| Crystal | Space group | Case | Theory | Remark | Result |
|---|---|---|---|---|---|
| intermetallic W<sub>2</sub>CoNi | P4/mmm | - | MACE-MPA-0 (machine-learned potential) | not the ground state | elastic stiffness coefficient c<sub>11</sub> 240.4 GPa; elastic stiffness coefficient c<sub>12</sub> 368.8 GPa; elastic stiffness coefficient c<sub>13</sub> 184.7 GPa; elastic stiffness coefficient c<sub>33</sub> 452.9 GPa; elastic stiffness coefficient c<sub>44</sub> 90.08 GPa |
| intermetallic TiTaAl<sub>2</sub> | P3m1 | - | PET-MAD-S 1.6 (machine-learned potential) | - | elastic stiffness coefficient c<sub>11</sub> 112.4 GPa; elastic stiffness coefficient c<sub>12</sub> 199.3 GPa; elastic stiffness coefficient c<sub>13</sub> 63.13 GPa; elastic stiffness coefficient c<sub>33</sub> 268.4 GPa; elastic stiffness coefficient c<sub>44</sub> 21.24 GPa |
| cadmium chromium oxide CdCrO<sub>4</sub> | I4<sub>1</sub>/amd | - | GGA-PBEsol | doubtful: the cell is unstable against strain in DFT | elastic stiffness coefficient c<sub>11</sub> 177.0 GPa; elastic stiffness coefficient c<sub>12</sub> 55.49 GPa; elastic stiffness coefficient c<sub>13</sub> 83.10 GPa; elastic stiffness coefficient c<sub>33</sub> 156.7 GPa; elastic stiffness coefficient c<sub>44</sub> -100.5 GPa |
| WTeReSe9 | P3m1 | - | PET-OMAD-S (machine-learned potential) | - | elastic stiffness coefficient c<sub>11</sub> -14.03 GPa; elastic stiffness coefficient c<sub>12</sub> 160.6 GPa; elastic stiffness coefficient c<sub>13</sub> 17.21 GPa; elastic stiffness coefficient c<sub>33</sub> 42.61 GPa; elastic stiffness coefficient c<sub>44</sub> 17.41 GPa |
| Ba2PdHgO4 | P4/mmm | - | SevenNet-0 (machine-learned potential) | - | elastic stiffness coefficient c<sub>11</sub> 119.2 GPa; elastic stiffness coefficient c<sub>12</sub> 41.96 GPa; elastic stiffness coefficient c<sub>13</sub> 27.23 GPa; elastic stiffness coefficient c<sub>33</sub> 108.5 GPa; elastic stiffness coefficient c<sub>44</sub> -2.09 GPa |
| K2LuCuI6 | Fm-3m, cubic | - | PET-OMat-S (machine-learned potential) | - | elastic stiffness coefficient c<sub>11</sub> 18.13 GPa; elastic stiffness coefficient c<sub>12</sub> 21.41 GPa; elastic stiffness coefficient c<sub>44</sub> 8.52 GPa |
| Ge<sub>2</sub>HfSi | P-4m2 | - | PET-OMat-S (machine-learned potential) | - | elastic stiffness coefficient c<sub>11</sub> 74.06 GPa; elastic stiffness coefficient c<sub>12</sub> 34.67 GPa; elastic stiffness coefficient c<sub>13</sub> 67.86 GPa; elastic stiffness coefficient c<sub>33</sub> 118.7 GPa; elastic stiffness coefficient c<sub>44</sub> -3.55 GPa |
| barium calcium copper selenide BaCaCu<sub>2</sub>Se<sub>4</sub> | P4/mmm | - | MACE-MPA-0 (machine-learned potential) | - | elastic stiffness coefficient c<sub>11</sub> 93.36 GPa; elastic stiffness coefficient c<sub>12</sub> 42.08 GPa; elastic stiffness coefficient c<sub>13</sub> 16.07 GPa; elastic stiffness coefficient c<sub>33</sub> 67.05 GPa; elastic stiffness coefficient c<sub>44</sub> 10.74 GPa |
| fcc Mo | - | - | rev-vdW-DF2 | doubtful: the cell is unstable against strain in DFT | elastic stiffness coefficient c<sub>11</sub> 122.6 GPa; elastic stiffness coefficient c<sub>12</sub> 315.8 GPa; elastic stiffness coefficient c<sub>44</sub> 2.82 GPa |
| As<sub>5</sub>Ga<sub>4</sub>Sb | I-4 | - | GFN1-xTB (tight binding) | doubtful: the cell is unstable against strain in DFT | elastic stiffness coefficient c<sub>11</sub> 35.89 GPa; elastic stiffness coefficient c<sub>12</sub> 74.04 GPa; elastic stiffness coefficient c<sub>13</sub> 50.09 GPa; elastic stiffness coefficient c<sub>33</sub> 76.08 GPa; elastic stiffness coefficient c<sub>44</sub> -49.70 GPa |
| As<sub>2</sub>Te<sub>3</sub>Y<sub>4</sub> | P-43m | - | PET-MAD-S 1.6 (machine-learned potential) | - | elastic stiffness coefficient c<sub>11</sub> 39.88 GPa; elastic stiffness coefficient c<sub>12</sub> 31.83 GPa; elastic stiffness coefficient c<sub>44</sub> -2.78 GPa |
| ZnSnO2 | P4mm | at 2 GPa | PBE+D3(BJ) | - | elastic stiffness coefficient c<sub>11</sub> 98.14 GPa; elastic stiffness coefficient c<sub>12</sub> 94.83 GPa; elastic stiffness coefficient c<sub>13</sub> 22.44 GPa; elastic stiffness coefficient c<sub>33</sub> 36.81 GPa; elastic stiffness coefficient c<sub>44</sub> -4.15 GPa |
| La2GeBr2 | R-3m | on the lattice of La2GeI2 | rev-vdW-DF2 | - | elastic stiffness coefficient c<sub>11</sub> 51.67 GPa; elastic stiffness coefficient c<sub>12</sub> 10.76 GPa; elastic stiffness coefficient c<sub>13</sub> -2.01 GPa; elastic stiffness coefficient c<sub>33</sub> -3.35 GPa; elastic stiffness coefficient c<sub>44</sub> 1.13 GPa |
| Hf<sub>5</sub>N<sub>8</sub>Si | R-3m | - | PET-OMAD-S (machine-learned potential) | - | elastic stiffness coefficient c<sub>11</sub> -1161 GPa; elastic stiffness coefficient c<sub>12</sub> 1729 GPa; elastic stiffness coefficient c<sub>13</sub> 154.5 GPa; elastic stiffness coefficient c<sub>33</sub> 290.7 GPa; elastic stiffness coefficient c<sub>44</sub> -2141 GPa |
| intermetallic Pt<sub>3</sub>CuAl<sub>4</sub> | R3 | - | EAM (force field) | - | elastic stiffness coefficient c<sub>11</sub> 142.5 GPa; elastic stiffness coefficient c<sub>12</sub> 146.2 GPa; elastic stiffness coefficient c<sub>13</sub> 115.0 GPa; elastic stiffness coefficient c<sub>33</sub> 157.6 GPa; elastic stiffness coefficient c<sub>44</sub> -2.37 GPa |
| CrFeZn2 | P4/mmm | - | PET-OMat-S (machine-learned potential) | not the ground state | elastic stiffness coefficient c<sub>11</sub> 89.63 GPa; elastic stiffness coefficient c<sub>12</sub> 123.7 GPa; elastic stiffness coefficient c<sub>13</sub> 83.39 GPa; elastic stiffness coefficient c<sub>33</sub> 143.6 GPa; elastic stiffness coefficient c<sub>44</sub> 93.46 GPa |